DFT results

Compound; Symmetry; Case; Method; Remark; Surface energy [J/m^2]
Ca2Pd; P-62m; (10-10) surface, 20.5 Å film; PBEsol; -; 0.6
Pb₃CdS₂Se₂; R-3m; (11-20) facet, thickness t = 8.3 Å; HSE06; -; 0.2
intermetallic TiFe₂In; P4/mmm; (110) facet, thickness t = 8.5 Å; LDA; doubtful: it includes the strain energy of another functional's geometry; 2.0
rubidium silver selenide (RbAg₃Se₂); C2/m; (110) facet, thickness t = 8.3 Å; MACE-MPA-0 (machine-learned potential); -; 0.3
MgBi2O4; C2/m; (010) surface, 8.4 Å film; HSE06; -; 0.8
Co2NiB; I-4; (100) surface, 8.4 Å film; PET-OMat-S (machine-learned potential); -; 2.6
CsLiTiF6; P312; (11-20) surface, 10.6 Å film; PET-MAD-S 1.6 (machine-learned potential); -; 0.6
calcium iron nickel arsenide (CaFeNiAs₂); I-4m2; (100) facet, thickness t = 7.9 Å; PBEsol; not the ground state; 1.3
Ru2Ni3Al5; Cmmm; (100) surface, 8.1 Å film; HISS; doubtful: it includes the strain energy of another functional's geometry; 2.3
calcium silver tin sulfide (CaAg₂SnS₄); I-42m; (100) facet, thickness t = 6.1 Å; r²SCAN+D3(BJ)-ATM; doubtful: it includes the strain energy of another functional's geometry; 0.8
intermetallic ScZrZn₂; P4/mmm; (110) facet, thickness t = 6.9 Å; HSE06; doubtful: it includes the strain energy of another functional's geometry; 1.6
intermetallic PdCu₂Sn₄; R-3m; (10-11) facet, thickness t = 3.7 Å; r2SCAN; -; 0.6
intermetallic BaTiBi₃; P6₃/mmc; (10-10) facet, thickness t = 19.5 Å; r²SCAN+rVV10; -; 0.4
Y6ZnSe5; C2/m; (010) surface, 18.2 Å film; vdW-DF2; doubtful: it includes the strain energy of another functional's geometry; 0.8
ordered CdS₀.₄Se₀.₆; R3m; (11-20) facet, thickness t = 4.2 Å; rev-vdW-DF2; doubtful: it includes the strain energy of another functional's geometry; 0.4
YbCdSn; P-62m; (10-10) surface, 19.4 Å film; HSE03; doubtful: it includes the strain energy of another functional's geometry; 0.9
CsK₂AsO₄; I-42m; (100) facet, thickness t = 12.7 Å; r2SCAN; -; 0.4
intermetallic LaZr₈; I4/mmm; (001) facet, thickness t = 4.5 Å; HSE06; doubtful: it includes the strain energy of another functional's geometry; 1.1
orthorhombic lanthanum yttrium oxide; -; (001) facet, thickness t = 11.7 Å; SevenNet-0+D3(BJ) (machine-learned potential); -; 1.3
CaMgF4; C2/c; (010) surface, 10.8 Å film; PBEsol; -; 0.5
manganese palladium telluride (MnPdTe₄); C2/m; (010) facet, thickness t = 8.0 Å; PBEsol; -; 0.7
intermetallic RuPt; R-3m; (11-20) facet, thickness t = 5.4 Å; MS-PBEl; doubtful: it includes the strain energy of another functional's geometry; 2.6
intermetallic Mg₂Pd₃Sn; P-3m1; (10-10) facet, thickness t = 11.7 Å; MS0; doubtful: it includes the strain energy of another functional's geometry; 1.2
Sc2PdAu; P4/mmm; (110) surface, 7.0 Å film; MACE-MPA-0 (machine-learned potential); -; 1.0